{"compound": "C", "space_group": "Fd-3m", "system": "Tc on C's site, charge +1, spin 1, about Td symmetry, nucleus: C with 4 C at 1.52 to 1.55 Å, 3.93 Å from the atom with the most spin, mean of 12 alike", "method": "hybrid DFT (HSE06)", "A(¹³C) principal value (smallest in magnitude) [MHz]": 0.60, "intermediate-magnitude principal value of the ¹³C hyperfine tensor [MHz]": 0.69, "A(¹³C) principal value (largest in magnitude) [MHz]": 2.00, "part of the ¹³C hyperfine constant a_iso due to core-electron spin polarization [MHz]": -0.13}
{"compound": "4H-SiC", "space_group": "P63mc", "system": "Al on Si's site next to Si on C's site, 4H polytype, charge 0, spin 1/2, on the quasi-cubic site of C and the quasi-cubic site of Si, about C3v symmetry, nucleus: C with 4 Si at 1.87 to 1.89 Å, 5.86 Å from the atom with the most spin, mean of 6 alike", "method": "hybrid DFT (HSE06)", "A(¹³C) principal value (smallest in magnitude) [MHz]": 1.49, "intermediate-magnitude principal value of the ¹³C hyperfine tensor [MHz]": 1.54, "A(¹³C) principal value (largest in magnitude) [MHz]": 3.11, "part of the ¹³C hyperfine constant a_iso due to core-electron spin polarization [MHz]": -0.39}